Calculated properties

At the PBEsol on HSE06 geometries level, Al incorporated on the Y sublattice in cubic Y₂O₃ (Ia3̄) (charge +1, spin 1/2, on the Y site with 6 O at a mean 2.28 Å, about C1 symmetry, nucleus: O with 3 Y at 2.23 to 2.34 Å, with the most spin) shows an isotropic ¹⁷O hyperfine coupling a of -20.4 MHz, an axial ¹⁷O hyperfine coupling b (A∥ = a + 2b) of -81.9 MHz, a quadrupole coupling eQVzz/h of ¹⁷O of -9.24 MHz and a net spin on the atom (in its Voronoi cell) of 0.558 electrons.